HISS predicts that Sb substituting for Se in a sheet of BiSeBr (1 in 12) (remark: doubtful) has a conduction band minimum below the vacuum level of 6.13 eV.
PBEsol gives the neutral point defect Vac_Mn in MnPd7 in Fm-3m (32-atom cell) (remark: not the ground state; doubtful) a total spin magnetic moment of the cell of 18.13 Bohr magnetons.